Simulation summary

Formula  Symmetry  Theory  Refractive index at 589 nm (at 3° from c)  Refractive index at 589 nm (along b)  Refractive index at 589 nm (nearly perpendicular to the bc plane)
Cs3Bi7Se12  Cm  r2SCAN shifted to the HSE06 gap + spin-orbit coupling  4.14  4.57  4.57